At the rev-vdW-DF2 level, the band of the torsion of OH bonded to Si (mixed with the symmetric N-C stretch of CH3 bonded to N; the 2nd highest in wavenumber of 3 such; one mode per cell) at the reacting site after the step O-H* + SiMe2(NMe2)2 → O-SiMe(NMe2)2* + CH4 on hydroxylated α-cristobalite SiO2(101) (single silanols, 4.9 OH/nm²) (1.6 nm² supercell) (remark: such values missed their lab check in r2SCAN+rVV10; the product may have lower forms) shows a harmonic wavenumber of 923 cm-1. According to r2SCAN+rVV10, a gain peak (mostly the O-C stretch of C bonded to Mo and O; the lower in wavenumber of 2 such) in the infrared difference spectrum (after less before, reacting groups only, field normal to the surface, 20 cm-1 line width) of the step Mo(CO)6 → Mo(CO)5* + CO on OH-covered monoclinic HfO2(-111) (2.3 terminal OH nm⁻², 2.3 bridging OH nm⁻²) (1.3 nm² supercell) (remark: such values missed their lab check in r2SCAN+rVV10; the product may have lower forms) has a harmonic wavenumber of 1880 cm-1. According to r2SCAN+rVV10, the band of the wag of SiH2 bonded to Cl and Si (one mode per cell) at the reacting site after the step SiH2Cl2(g) → SiH2Cl* + Cl* (at two bonded surface atoms (bare Si and bare Si)) on otherwise H-covered Si(110) (1.3 nm² cell) (remark: the product may have lower forms) has a harmonic wavenumber of 809 cm-1 and a harmonic wavenumber with D in place of H of 605 cm-1. At the r2SCAN+rVV10 level, the band of the bend of NH bonded to two Si (the 3rd highest in wavenumber of 3 such; one mode per cell) on amorphous Si3N4 with 4.3 NH2 and 4.3 NH per nm² (1.2 nm² cell) (remark: such values missed their lab check in r2SCAN+rVV10; one small patch, and a learned potential made the glass) shows a harmonic wavenumber of 988 cm-1 and a harmonic wavenumber with D in place of H of 787 cm-1.